KCu2NbSe4 [Ama2] was studied in DFT-PBE, where its computed band gap equals 1.4 eV.
Lu6ZnInC2 [P4/mmm] was studied in DFT-PBEsol, where its volume equals 21 Å³ per atom.
Cd3Zn3Se2Te4 [P3m1] (uniaxial strain ε = +2% along [1-100]) was studied in DFT-PBE, where its computed smallest direct gap equals 0.171 eV.
Within PET-MAD-S 1.6 (machine-learned potential), SnGeSi2O8 [P1] is found to have a volume of 15 Å³ per atom.